Compound, Symmetry, Case, Functional, Ionization energy [eV]
Sr2ZnWO6, I4/m, (100) surface, r²SCAN, 6.03